First-principles data

C10H12O4 in P21 was studied in r2SCAN+rVV10, where its calculated minimum direct band gap equals 5.60 eV.